Calculated properties

| formula | space group | theory | formation energy [eV per atom] |
|---|---|---|---|
| Ga3SbS4 | I4/mmm, No. 139 | DFT-PBE | -0.29 |